{"formula": "Rb2ZrCl4Br2", "sg": "#12", "case": "Y_Zr, 1 out of 4", "xc": "r2SCAN+D3(BJ)", "remark": "doubtful: the moment doesn't fit the electron count, so bands are partly filled on this k-mesh", "net spin magnetisation per cell [μB]": 0.698, "maximum local spin moment [μB]": 0.101}
{"formula": "Y2CoNiO6", "sg": "#148", "case": "neutral Co_Y, periodic cell with 40 atoms", "xc": "r²SCAN", "net spin magnetisation per cell [μB]": 15.9, "maximum local spin moment [μB]": 2.867}
{"formula": "InAlPAs", "sg": "#1", "case": "neutral Va_P (next to 3 Al and 1 In), periodic cell with 32 atoms", "xc": "MGGAC", "net spin magnetisation per cell [μB]": 1, "maximum local spin moment [μB]": 0.154}
{"formula": "CdZn5SSe5", "sg": "#8", "case": "neutral Va_Zn (site 5 of 5), periodic cell with 36 atoms", "xc": "HSE", "remark": "doubtful: the k-mesh, or the interpolation on it, may be too coarse", "net spin magnetisation per cell [μB]": 2, "maximum local spin moment [μB]": 0.239}
{"formula": "Cs2WO2F4", "sg": "#12", "case": "N_O, 1 out of 8", "xc": "GGA-PBEsol", "net spin magnetisation per cell [μB]": 1, "maximum local spin moment [μB]": 0.505}
{"formula": "Co7Ge3Si", "sg": "#156", "case": "Ni_Co (next to 6 Co, 2 Ge and 3 Si), 1 out of 21", "xc": "GGA-PBEsol", "remark": "doubtful", "net spin magnetisation per cell [μB]": 7.71}
{"formula": "Pd3ZnO6", "sg": "#65", "case": "neutral Va_Pd (4-fold site), periodic cell with 40 atoms", "xc": "SOGGA11", "remark": "doubtful", "net spin magnetisation per cell [μB]": 0.459, "maximum local spin moment [μB]": 0.186}
{"formula": "WMo3S2Te6", "sg": "#8", "case": "neutral Va_Te (site 5 of 6), periodic cell with 24 atoms", "xc": "LDA", "remark": "doubtful", "net spin magnetisation per cell [μB]": 0.186, "maximum local spin moment [μB]": 0.070}
{"formula": "CaMn6As4", "sg": "#187", "case": "neutral Ca_As (9-fold site), periodic cell with 33 atoms", "xc": "LDA", "remark": "not the ground state; doubtful: the result may owe much to the strain of another method's geometry", "net spin magnetisation per cell [μB]": 52.21, "maximum local spin moment [μB]": 3.421}
{"formula": "Sc2VAlO6", "sg": "#146", "case": "Sn_V, 1 out of 4", "xc": "PBEsol+U", "net spin magnetisation per cell [μB]": 7, "maximum local spin moment [μB]": 2.087}
{"formula": "Ba4ScBi3O12", "sg": "#229", "case": "Fe_Bi, 1 out of 6", "xc": "HSE", "net spin magnetisation per cell [μB]": 5, "maximum local spin moment [μB]": 4.139}
{"formula": "nickel perrhenate (NiRe2O8)", "sg": "#164", "case": "neutral Va_O (1-fold site), periodic cell with 33 atoms", "xc": "rVV10", "net spin magnetisation per cell [μB]": 6, "maximum local spin moment [μB]": 1.605}
{"formula": "WMoS3Se", "sg": "#164", "case": "Br_S (site 2 of 3), 1 out of 18", "xc": "LDA", "remark": "doubtful", "net spin magnetisation per cell [μB]": 0.123, "maximum local spin moment [μB]": 0.027}
{"formula": "BiAlF6", "sg": "#148", "case": "Ge_Bi, 1 out of 4", "xc": "r2SCAN+rVV10", "net spin magnetisation per cell [μB]": 1, "maximum local spin moment [μB]": 0.345}
{"formula": "double perovskite Ba2CoReO6", "case": "Ta_Re, 1 out of 4", "xc": "r²SCAN", "remark": "not the ground state", "net spin magnetisation per cell [μB]": 10, "maximum local spin moment [μB]": 2.596}
{"formula": "Si2CN4", "sg": "#7", "case": "vanadium on the Si site, 1 out of 8", "xc": "SCAN", "net spin magnetisation per cell [μB]": 1, "maximum local spin moment [μB]": 0.957}
{"formula": "yttrium scandate (YScO3)", "sg": "#74", "case": "Ba_Y, 1 out of 6", "xc": "r2SCAN+rVV10", "net spin magnetisation per cell [μB]": 1, "maximum local spin moment [μB]": 0.630}
{"formula": "Tl2Cr2PbO8", "sg": "#166", "case": "neutral Va_O (site 1 of 2), periodic cell with 26 atoms", "xc": "LDA", "net spin magnetisation per cell [μB]": 0.000, "maximum local spin moment [μB]": 0.000}
{"formula": "RuRh2Co", "sg": "#123", "case": "neutral Rh_Ru, periodic cell with 32 atoms", "xc": "GGA-PBEsol", "remark": "doubtful", "net spin magnetisation per cell [μB]": 15}
{"formula": "La2FeZnO6", "sg": "#148", "case": "Ti_La, 1 out of 8", "xc": "r2SCAN+rVV10", "net spin magnetisation per cell [μB]": 17, "maximum local spin moment [μB]": 3.944}
{"formula": "orthorhombic LaScO3", "sg": "Pnma", "case": "P substituting for O (5-fold site), 8.33% P", "xc": "OFR2", "net spin magnetisation per cell [μB]": 0.999, "maximum local spin moment [μB]": 0.315}
{"formula": "beta-beryllium oxide", "case": "As_O, 1 out of 16", "xc": "mTASK", "net spin magnetisation per cell [μB]": 0.991, "maximum local spin moment [μB]": 0.418}
{"formula": "Sr3NiPbO6", "sg": "#167", "case": "F_O, 1 out of 24", "xc": "r2SCAN+rVV10", "net spin magnetisation per cell [μB]": 9, "maximum local spin moment [μB]": 1.636}
{"formula": "Ba3InSe4Cl", "sg": "#140", "case": "neutral Va_In, periodic cell with 36 atoms", "xc": "r2SCAN+D4", "net spin magnetisation per cell [μB]": 1, "maximum local spin moment [μB]": 0.393}